DFT results

BaPt3O6 (space group Cmmm) / r2SCAN / B$_0$: 188 GPa
ZrNb2C3 (space group C2/m) / r2SCAN / B$_0$: 284 GPa
Ru$_2$GaP (space group P2$_1$) / r2SCAN+rVV10 / B$_0$: 197 GPa
AcSb (space group Fm$\bar{3}$m) / r2SCAN+rVV10 / B$_0$: 54 GPa
Sr$_8$ScV$_3$O$_{16}$ (space group P$\bar{1}$) / r2SCAN+U / B$_0$: 132 GPa
Ti7Al3B20 (space group Pmmm) / r2SCAN / B$_0$: 245 GPa
NaPb$_2$NdTi$_4$O$_{12}$ (space group Pm) / r2SCAN / B$_0$: 126 GPa
HfNb$_3$N$_6$ (space group P2$_1$/m) / r2SCAN / B$_0$: 308 GPa
Pd$_5$Bi (space group C2/m) / r2SCAN / B$_0$: 155 GPa
Ti$_5$GeSb$_3$ (space group P6$_3$/mcm) / PBEsol / B$_0$: 128 GPa
LuMn26Co27 (space group Pm-3m) / PBEsol / B$_0$: 218 GPa
Zr2GeSiSe2 (space group P-4m2) / r2SCAN / B$_0$: 106 GPa
K$_2$TlGaTe$_4$ (space group I$\bar{4}$2m) / r2SCAN+rVV10 / B$_0$: 22 GPa
Ba$_2$C$_3$ (space group Pnnm) / r2SCAN / B$_0$: 50 GPa
NaY$_2$Al$_7$C$_7$ (space group P6$_3$/mmc) / r2SCAN / B$_0$: 130 GPa
SrPb$_2$TeSe$_2$ (space group P$\bar{3}$m1) / r2SCAN+rVV10 / B$_0$: 48 GPa